* tetragonal Cd2ZnTi in P4/mmm, in the TiZnIn2 lattice: TM average DOS within approximately ±0.2 eV of the Fermi level 0.925 states/eV per atom, average Fermi velocity 3.199 10⁵ m/s, largest single-site spin moment (m_max) 0.033 Bohr magnetons
* tetragonal BiIn2Te in P4/mmm: HISS cell volume per atom 29.7 Å³/atom
* tetragonal In2Cu2Ni2TiHf in I-4: vdW-DF2 average DOS within approximately ±0.4 eV of the Fermi level 0.599 states/eV per atom
* VSnTaS6 in Cm: r2SCAN+D3(BJ) net magnetic moment μ 0.22 Bohr magnetons per atom
* orthorhombic CdSnAs2 (cadmium tin diarsenide) in Ama2: MS-PBEl (remark: doubtful: it includes the strain energy of another functional's geometry) total energy with respect to the I-42d-ordered phase 32.47 meV per atom
* Sr2NbO4 in I4/mmm: HSE calculated energy band gap 0.00 eV
* monoclinic Al8Pt4IrAg in P2/m: optPBE-vdW average DOS within approximately ±0.4 eV of the Fermi level 0.277 states/eV per atom
* tetragonal Al3Cu8CoTi4 in P4/mmm, (001)-plane biaxial strain: -1.6%: GGA-PBEsol lattice strain perpendicular to the (001) planes 2.507 %
* monoclinic Ni6Pt2Co in C2/m: SevenNet-0 (machine-learned potential) (remark: without LO-TO splitting) maximum zone-center phonon frequency (no LO-TO splitting) 259 1/cm
* orthorhombic GaAlLi2K4P4 in I222, (001)-plane biaxial strain: -1.5%: mBEEF calculated Eg (direct) 2.459 eV
* monoclinic CuP2MoSe6 in C2/c: rev-vdW-DF2 largest single-site spin moment (m_max) 2.039 Bohr magnetons, total energy with respect to the C2-ordered phase 0.060 meV per atom
* monoclinic Sr4AsBr5 in C2/m: BLYP cell volume per atom 40.5 Å³/atom